Relaxed structures from a DFT study of the etch step *RuO2 + *Cl → RuO2Cl(g) (the Ru is an adatom, and takes Cl from the terrace) on Ru(10-10) with 1.1 Cl per nm² on its terrace

They can include metastable forms and reference structures, such as a clean host or a free molecule. Learned potentials proposed many of the starting structures, and made any amorphous part.

A slab (ClO2Ru65), relaxed in r2SCAN+rVV10 with the first 32 atoms held:
68
Lattice="10.788 0 0 -5.394 8.5036 0 0 0 22.5" pbc="T T F"
Ru 0 1.063 6
Ru 2.697 1.063 6
Ru 5.394 1.063 6
Ru 8.091 1.063 6
Ru -2.697 5.315 6
Ru 0 5.315 6
Ru 2.697 5.315 6
Ru 5.394 5.315 6
Ru -1.349 3.189 6.779
Ru 1.349 3.189 6.779
Ru 4.046 3.189 6.779
Ru 6.743 3.189 6.779
Ru -4.045 7.441 6.779
Ru -1.348 7.441 6.779
Ru 1.349 7.441 6.779
Ru 4.046 7.441 6.779
Ru 1.349 1.063 8.336
Ru 4.045 1.063 8.336
Ru 6.743 1.063 8.336
Ru 9.44 1.063 8.336
Ru -1.349 5.315 8.336
Ru 1.349 5.315 8.336
Ru 4.046 5.315 8.336
Ru 6.743 5.315 8.336
Ru 0 3.189 9.114
Ru 2.697 3.189 9.114
Ru 5.394 3.189 9.114
Ru 8.091 3.189 9.114
Ru -2.697 7.441 9.114
Ru 0 7.441 9.114
Ru 2.697 7.441 9.114
Ru 5.394 7.441 9.114
Ru 0.003 1.063 10.704
Ru 2.696 1.059 10.706
Ru 5.393 1.052 10.711
Ru 8.09 1.06 10.704
Ru -2.695 5.321 10.709
Ru -0.017 5.332 10.674
Ru 2.699 5.315 10.682
Ru 5.419 5.303 10.67
Ru 1.329 3.202 11.449
Ru 4.066 7.434 11.442
Ru -1.347 3.182 11.478
Ru 4.051 3.188 11.459
Ru 6.736 3.193 11.474
Ru -4.054 7.446 11.47
Ru -1.34 7.433 11.49
Ru 1.355 7.441 11.471
Ru 4.068 1.049 12.987
Ru 9.418 1.044 13.012
Ru 1.365 1.069 13.008
Ru 6.709 1.092 13.016
Ru -1.331 5.299 13.005
Ru 1.343 5.305 12.986
Ru 4.052 5.34 12.959
Ru 6.739 5.328 13.008
Ru -0.013 3.182 13.689
Ru 8.078 3.19 13.68
Ru -2.686 7.443 13.732
Ru 5.381 7.437 13.704
Ru 2.682 3.191 13.756
Ru 5.368 3.22 13.818
Ru 2.729 7.442 13.766
Ru -0.004 7.405 13.905
Ru 2.746 5.316 15.113
O 3.91 3.681 15.252
O 1.618 6.946 15.306
Cl -1.519 7.554 15.782

A slab (ClO2Ru65, net moment 0.9 μB), relaxed in r2SCAN+rVV10 with the first 32 atoms held:
68
Lattice="10.788 0 0 -5.394 8.5036 0 0 0 22.5" pbc="T T F"
Ru 0 1.063 6
Ru 2.697 1.063 6
Ru 5.394 1.063 6
Ru 8.091 1.063 6
Ru -2.697 5.315 6
Ru 0 5.315 6
Ru 2.697 5.315 6
Ru 5.394 5.315 6
Ru -1.349 3.189 6.779
Ru 1.349 3.189 6.779
Ru 4.046 3.189 6.779
Ru 6.743 3.189 6.779
Ru -4.045 7.441 6.779
Ru -1.348 7.441 6.779
Ru 1.349 7.441 6.779
Ru 4.046 7.441 6.779
Ru 1.349 1.063 8.336
Ru 4.045 1.063 8.336
Ru 6.743 1.063 8.336
Ru 9.44 1.063 8.336
Ru -1.349 5.315 8.336
Ru 1.349 5.315 8.336
Ru 4.046 5.315 8.336
Ru 6.743 5.315 8.336
Ru 0 3.189 9.114
Ru 2.697 3.189 9.114
Ru 5.394 3.189 9.114
Ru 8.091 3.189 9.114
Ru -2.697 7.441 9.114
Ru 0 7.441 9.114
Ru 2.697 7.441 9.114
Ru 5.394 7.441 9.114
Ru 0.004 1.063 10.702
Ru 2.698 1.06 10.705
Ru 5.393 1.053 10.709
Ru 8.088 1.06 10.703
Ru -2.695 5.321 10.706
Ru -0.016 5.331 10.672
Ru 2.698 5.316 10.681
Ru 5.418 5.303 10.668
Ru 1.331 3.202 11.448
Ru 4.067 7.434 11.439
Ru -1.346 3.181 11.477
Ru 4.05 3.189 11.46
Ru 6.736 3.192 11.472
Ru -4.054 7.445 11.47
Ru -1.34 7.433 11.488
Ru 1.354 7.44 11.473
Ru 4.072 1.049 12.986
Ru 9.42 1.043 13.007
Ru 1.365 1.073 13.003
Ru 6.707 1.089 13.013
Ru -1.332 5.302 12.997
Ru 1.346 5.304 12.985
Ru 4.049 5.341 12.956
Ru 6.738 5.324 13.002
Ru -0.013 3.181 13.696
Ru 8.08 3.191 13.685
Ru -2.686 7.44 13.731
Ru 5.384 7.438 13.708
Ru 2.686 3.187 13.755
Ru 5.367 3.233 13.823
Ru 2.724 7.448 13.766
Ru -0.002 7.401 13.903
Ru 2.746 5.317 15.111
O 3.902 3.678 15.259
O 1.622 6.946 15.308
Cl -1.521 7.552 15.785

A slab (ClO2Ru65), relaxed in r2SCAN+rVV10 with the first 32 atoms held:
68
Lattice="10.788 0 0 -5.394 8.5036 0 0 0 22.5" pbc="T T F"
Ru 0 1.063 6
Ru 2.697 1.063 6
Ru 5.394 1.063 6
Ru 8.091 1.063 6
Ru -2.697 5.315 6
Ru 0 5.315 6
Ru 2.697 5.315 6
Ru 5.394 5.315 6
Ru -1.349 3.189 6.779
Ru 1.349 3.189 6.779
Ru 4.046 3.189 6.779
Ru 6.743 3.189 6.779
Ru -4.045 7.441 6.779
Ru -1.348 7.441 6.779
Ru 1.349 7.441 6.779
Ru 4.046 7.441 6.779
Ru 1.349 1.063 8.336
Ru 4.045 1.063 8.336
Ru 6.743 1.063 8.336
Ru 9.44 1.063 8.336
Ru -1.349 5.315 8.336
Ru 1.349 5.315 8.336
Ru 4.046 5.315 8.336
Ru 6.743 5.315 8.336
Ru 0 3.189 9.114
Ru 2.697 3.189 9.114
Ru 5.394 3.189 9.114
Ru 8.091 3.189 9.114
Ru -2.697 7.441 9.114
Ru 0 7.441 9.114
Ru 2.697 7.441 9.114
Ru 5.394 7.441 9.114
Ru 0.001 1.056 10.706
Ru 2.697 1.058 10.705
Ru 5.393 1.062 10.706
Ru 8.092 1.061 10.703
Ru -2.698 5.324 10.713
Ru -0.021 5.326 10.674
Ru 2.699 5.315 10.683
Ru 5.414 5.31 10.671
Ru 1.328 3.202 11.438
Ru 4.059 7.431 11.433
Ru -1.348 3.184 11.478
Ru 4.052 3.18 11.474
Ru 6.735 3.19 11.463
Ru -4.047 7.444 11.498
Ru -1.334 7.435 11.458
Ru 1.345 7.446 11.481
Ru 4.064 0.991 13.004
Ru 9.43 1.023 13.009
Ru 1.366 1.109 12.995
Ru 6.714 1.112 13.012
Ru -1.342 5.346 13.014
Ru 1.345 5.286 12.973
Ru 6.733 5.274 13
Ru 4.055 5.361 12.972
Ru -0.026 3.19 13.688
Ru 8.088 3.183 13.681
Ru -2.704 7.448 13.747
Ru 2.691 3.197 13.754
Ru 5.352 3.223 13.819
Ru 0.066 7.408 13.829
Ru 2.69 7.437 13.764
Ru 5.429 7.446 13.756
Ru 2.706 5.31 15.117
O 3.896 3.692 15.26
O 1.52 6.928 15.287
Cl -4.021 7.44 15.731

A slab (ClO2Ru65, net moment 1.1 μB), relaxed in r2SCAN+rVV10 with the first 32 atoms held:
68
Lattice="10.788 0 0 -5.394 8.5036 0 0 0 22.5" pbc="T T F"
Ru 0 1.063 6
Ru 2.697 1.063 6
Ru 5.394 1.063 6
Ru 8.091 1.063 6
Ru -2.697 5.315 6
Ru 0 5.315 6
Ru 2.697 5.315 6
Ru 5.394 5.315 6
Ru -1.349 3.189 6.779
Ru 1.349 3.189 6.779
Ru 4.046 3.189 6.779
Ru 6.743 3.189 6.779
Ru -4.045 7.441 6.779
Ru -1.348 7.441 6.779
Ru 1.349 7.441 6.779
Ru 4.046 7.441 6.779
Ru 1.349 1.063 8.336
Ru 4.045 1.063 8.336
Ru 6.743 1.063 8.336
Ru 9.44 1.063 8.336
Ru -1.349 5.315 8.336
Ru 1.349 5.315 8.336
Ru 4.046 5.315 8.336
Ru 6.743 5.315 8.336
Ru 0 3.189 9.114
Ru 2.697 3.189 9.114
Ru 5.394 3.189 9.114
Ru 8.091 3.189 9.114
Ru -2.697 7.441 9.114
Ru 0 7.441 9.114
Ru 2.697 7.441 9.114
Ru 5.394 7.441 9.114
Ru 0.001 1.056 10.703
Ru 2.698 1.059 10.704
Ru 5.392 1.062 10.705
Ru 8.092 1.061 10.703
Ru -2.699 5.323 10.711
Ru -0.021 5.326 10.673
Ru 2.699 5.316 10.682
Ru 5.413 5.31 10.669
Ru 1.329 3.201 11.436
Ru 4.06 7.432 11.435
Ru -1.347 3.184 11.478
Ru 4.051 3.182 11.473
Ru 6.734 3.19 11.462
Ru -4.047 7.445 11.496
Ru -1.334 7.436 11.459
Ru 1.345 7.444 11.481
Ru 4.069 1 13.002
Ru 9.428 1.026 13.004
Ru 1.365 1.107 12.991
Ru 6.711 1.108 13.01
Ru -1.342 5.341 13.007
Ru 1.348 5.286 12.971
Ru 6.732 5.279 12.994
Ru 4.053 5.359 12.97
Ru -0.026 3.191 13.694
Ru 8.086 3.185 13.684
Ru -2.703 7.446 13.743
Ru 2.692 3.193 13.753
Ru 5.351 3.228 13.822
Ru 0.064 7.397 13.831
Ru 2.69 7.439 13.764
Ru 5.429 7.447 13.757
Ru 2.705 5.309 15.115
O 3.888 3.689 15.264
O 1.528 6.931 15.291
Cl -4.016 7.484 15.734

A slab (ClO2Ru65, net moment 1 μB), relaxed in r2SCAN+rVV10 with the first 32 atoms held:
68
Lattice="10.788 0 0 -5.394 8.5036 0 0 0 22.5" pbc="T T F"
Ru 0 1.063 6
Ru 2.697 1.063 6
Ru 5.394 1.063 6
Ru 8.091 1.063 6
Ru -2.697 5.315 6
Ru 0 5.315 6
Ru 2.697 5.315 6
Ru 5.394 5.315 6
Ru -1.349 3.189 6.779
Ru 1.349 3.189 6.779
Ru 4.046 3.189 6.779
Ru 6.743 3.189 6.779
Ru -4.045 7.441 6.779
Ru -1.348 7.441 6.779
Ru 1.349 7.441 6.779
Ru 4.046 7.441 6.779
Ru 1.349 1.063 8.336
Ru 4.045 1.063 8.336
Ru 6.743 1.063 8.336
Ru 9.44 1.063 8.336
Ru -1.349 5.315 8.336
Ru 1.349 5.315 8.336
Ru 4.046 5.315 8.336
Ru 6.743 5.315 8.336
Ru 0 3.189 9.114
Ru 2.697 3.189 9.114
Ru 5.394 3.189 9.114
Ru 8.091 3.189 9.114
Ru -2.697 7.441 9.114
Ru 0 7.441 9.114
Ru 2.697 7.441 9.114
Ru 5.394 7.441 9.114
Ru 0.001 1.056 10.703
Ru 2.698 1.059 10.704
Ru 5.392 1.062 10.705
Ru 8.092 1.061 10.703
Ru -2.698 5.323 10.711
Ru -0.02 5.326 10.673
Ru 2.699 5.316 10.681
Ru 5.413 5.31 10.669
Ru 1.329 3.201 11.437
Ru 4.061 7.432 11.434
Ru -1.347 3.184 11.478
Ru 4.05 3.182 11.473
Ru 6.734 3.19 11.462
Ru -4.047 7.445 11.496
Ru -1.335 7.436 11.459
Ru 1.345 7.444 11.48
Ru 4.069 1.002 13.002
Ru 9.428 1.026 13.004
Ru 1.365 1.107 12.991
Ru 6.712 1.108 13.01
Ru -1.342 5.341 13.007
Ru 1.348 5.285 12.971
Ru 6.732 5.278 12.993
Ru 4.053 5.36 12.969
Ru -0.026 3.191 13.694
Ru 8.086 3.185 13.684
Ru -2.703 7.446 13.743
Ru 2.692 3.193 13.754
Ru 5.351 3.227 13.822
Ru 0.064 7.397 13.831
Ru 2.691 7.439 13.764
Ru 5.429 7.448 13.757
Ru 2.705 5.31 15.116
O 3.888 3.689 15.265
O 1.529 6.932 15.291
Cl -4.017 7.46 15.735

A slab (ClO2Ru65, net moment 0.7 μB), relaxed in r2SCAN+rVV10 with the first 32 atoms held:
68
Lattice="10.788 0 0 -5.394 8.5036 0 0 0 22.5" pbc="T T F"
Ru 0 1.063 6
Ru 2.697 1.063 6
Ru 5.394 1.063 6
Ru 8.091 1.063 6
Ru -2.697 5.315 6
Ru 0 5.315 6
Ru 2.697 5.315 6
Ru 5.394 5.315 6
Ru -1.349 3.189 6.779
Ru 1.349 3.189 6.779
Ru 4.046 3.189 6.779
Ru 6.743 3.189 6.779
Ru -4.045 7.441 6.779
Ru -1.348 7.441 6.779
Ru 1.349 7.441 6.779
Ru 4.046 7.441 6.779
Ru 1.349 1.063 8.336
Ru 4.045 1.063 8.336
Ru 6.743 1.063 8.336
Ru 9.44 1.063 8.336
Ru -1.349 5.315 8.336
Ru 1.349 5.315 8.336
Ru 4.046 5.315 8.336
Ru 6.743 5.315 8.336
Ru 0 3.189 9.114
Ru 2.697 3.189 9.114
Ru 5.394 3.189 9.114
Ru 8.091 3.189 9.114
Ru -2.697 7.441 9.114
Ru 0 7.441 9.114
Ru 2.697 7.441 9.114
Ru 5.394 7.441 9.114
Ru -0.002 1.067 10.703
Ru 2.696 1.062 10.703
Ru 5.395 1.064 10.7
Ru 8.089 1.061 10.707
Ru -2.699 5.314 10.711
Ru -0.018 5.302 10.667
Ru 2.699 5.316 10.686
Ru 5.413 5.32 10.669
Ru 4.073 3.195 11.44
Ru 1.326 7.435 11.444
Ru -1.345 3.198 11.471
Ru 1.349 3.19 11.483
Ru 6.739 3.187 11.478
Ru -4.055 7.438 11.463
Ru -1.346 7.445 11.479
Ru 4.053 7.45 11.47
Ru 4.041 5.292 12.949
Ru 1.314 1.019 13.002
Ru 4.03 1.082 12.997
Ru 6.755 1.055 13.012
Ru 9.466 1.112 13.005
Ru -1.334 5.308 13.012
Ru 6.731 5.322 13
Ru 1.343 5.353 12.977
Ru 2.69 3.161 13.737
Ru 8.119 3.193 13.702
Ru -2.709 7.434 13.689
Ru -0.014 7.45 13.704
Ru 0.02 3.239 13.837
Ru 5.392 3.182 13.769
Ru 2.671 7.428 13.77
Ru 5.367 7.398 13.817
Ru 2.764 5.302 15.128
O 1.479 3.698 15.23
O 3.919 6.95 15.243
Cl 4.708 3.864 15.958

A slab (ClO2Ru65, net moment 0.2 μB), relaxed in r2SCAN+rVV10 with the first 32 atoms held:
68
Lattice="10.788 0 0 -5.394 8.5036 0 0 0 22.5" pbc="T T F"
Ru 0 1.063 6
Ru 2.697 1.063 6
Ru 5.394 1.063 6
Ru 8.091 1.063 6
Ru -2.697 5.315 6
Ru 0 5.315 6
Ru 2.697 5.315 6
Ru 5.394 5.315 6
Ru -1.349 3.189 6.779
Ru 1.349 3.189 6.779
Ru 4.046 3.189 6.779
Ru 6.743 3.189 6.779
Ru -4.045 7.441 6.779
Ru -1.348 7.441 6.779
Ru 1.349 7.441 6.779
Ru 4.046 7.441 6.779
Ru 1.349 1.063 8.336
Ru 4.045 1.063 8.336
Ru 6.743 1.063 8.336
Ru 9.44 1.063 8.336
Ru -1.349 5.315 8.336
Ru 1.349 5.315 8.336
Ru 4.046 5.315 8.336
Ru 6.743 5.315 8.336
Ru 0 3.189 9.114
Ru 2.697 3.189 9.114
Ru 5.394 3.189 9.114
Ru 8.091 3.189 9.114
Ru -2.697 7.441 9.114
Ru 0 7.441 9.114
Ru 2.697 7.441 9.114
Ru 5.394 7.441 9.114
Ru 0.002 1.067 10.702
Ru 2.695 1.069 10.704
Ru 5.393 1.066 10.703
Ru 8.085 1.06 10.703
Ru -2.706 5.317 10.7
Ru -0.019 5.312 10.672
Ru 2.695 5.313 10.69
Ru 5.405 5.31 10.684
Ru -1.356 3.187 11.453
Ru 1.34 3.183 11.471
Ru 4.057 3.195 11.47
Ru 6.739 3.196 11.468
Ru -4.052 7.438 11.472
Ru -1.346 7.443 11.461
Ru 1.335 7.446 11.455
Ru 4.059 7.439 11.463
Ru 1.362 5.312 12.935
Ru 1.342 1.041 12.993
Ru 4.049 1.05 13.002
Ru 6.728 1.094 12.993
Ru 9.442 1.067 13.013
Ru -1.347 5.31 12.996
Ru 4.037 5.327 13.014
Ru 6.73 5.311 13.005
Ru 5.401 3.186 13.739
Ru 8.114 3.192 13.693
Ru -2.68 7.437 13.683
Ru 5.396 7.444 13.705
Ru -0.035 3.236 13.818
Ru 2.698 3.186 13.803
Ru -0.003 7.399 13.803
Ru 2.727 7.461 13.772
O 1.235 3.619 15.217
Ru 2.515 5.349 15.183
O 1.363 6.947 15.212
Cl 4.185 3.688 15.826

A slab (ClO2Ru65), relaxed in r2SCAN+rVV10 with the first 32 atoms held:
68
Lattice="10.788 0 0 -5.394 8.5036 0 0 0 22.5" pbc="T T F"
Ru 0 1.063 6
Ru 2.697 1.063 6
Ru 5.394 1.063 6
Ru 8.091 1.063 6
Ru -2.697 5.315 6
Ru 0 5.315 6
Ru 2.697 5.315 6
Ru 5.394 5.315 6
Ru -1.349 3.189 6.779
Ru 1.349 3.189 6.779
Ru 4.046 3.189 6.779
Ru 6.743 3.189 6.779
Ru -4.045 7.441 6.779
Ru -1.348 7.441 6.779
Ru 1.349 7.441 6.779
Ru 4.046 7.441 6.779
Ru 1.349 1.063 8.336
Ru 4.045 1.063 8.336
Ru 6.743 1.063 8.336
Ru 9.44 1.063 8.336
Ru -1.349 5.315 8.336
Ru 1.349 5.315 8.336
Ru 4.046 5.315 8.336
Ru 6.743 5.315 8.336
Ru 0 3.189 9.114
Ru 2.697 3.189 9.114
Ru 5.394 3.189 9.114
Ru 8.091 3.189 9.114
Ru -2.697 7.441 9.114
Ru 0 7.441 9.114
Ru 2.697 7.441 9.114
Ru 5.394 7.441 9.114
Ru -0.005 1.066 10.701
Ru 2.698 1.069 10.697
Ru 5.399 1.064 10.703
Ru 8.089 1.057 10.711
Ru -2.698 5.31 10.703
Ru -0.014 5.314 10.68
Ru 2.697 5.309 10.689
Ru 5.409 5.312 10.677
Ru 4.067 3.191 11.449
Ru -1.349 3.188 11.456
Ru 1.327 3.188 11.452
Ru 6.743 3.192 11.459
Ru -4.049 7.439 11.477
Ru -1.345 7.436 11.474
Ru 1.34 7.439 11.488
Ru 4.054 7.443 11.482
Ru 1.335 1.055 12.989
Ru 4.059 1.054 12.991
Ru 6.733 1.113 13.004
Ru 9.446 1.09 13.016
Ru -1.339 5.299 13.003
Ru 1.363 5.308 12.967
Ru 4.038 5.334 12.971
Ru 6.739 5.297 13.007
Ru 8.1 3.195 13.707
Ru -2.704 7.441 13.681
Ru 5.417 7.448 13.712
Ru -0.009 7.454 13.727
Ru 2.699 3.122 13.785
Ru 0.009 3.242 13.832
Ru 5.368 3.238 13.813
Ru 2.71 7.413 13.751
O 1.312 3.576 15.246
Ru 2.74 5.204 15.172
O 4.039 3.683 15.253
Cl 1.371 7.091 15.797
